PBEsol predicts that Zr2SiGeO8 (space group Pmmm, no. 47) has a volume of 11 Å³/atom.
PBEsol gives RuRe (space group Pm-3m, no. 221) a volume of 14 Å³/atom.